With r²SCAN, we obtain for MgNi15Al4 in P4/mmm a resistivity–mean free path product along the worst axis of 18.4 ×10⁻¹⁶ Ω m² and a degree of transport spin polarisation of 6 %.

Calculations on Mn7F18 in P-1 with r²SCAN+U yield a K/μ of 1.84, a vl of 3.81 km s⁻¹, a speed of sound (transverse waves) of 2.14 km s⁻¹, a Debye sound velocity vD of 2.38 km s⁻¹, a θ_Debye of 287 K and a theoretical minimum κL of 0.74 W/mK.